Calculated properties

crystal & space group & theory & conduction-band effective mass [m_0] \\
\hline
Cs2 Hg1 Te2 & Pbam, no. 55 & PBE+D3(BJ) & 0.38 \\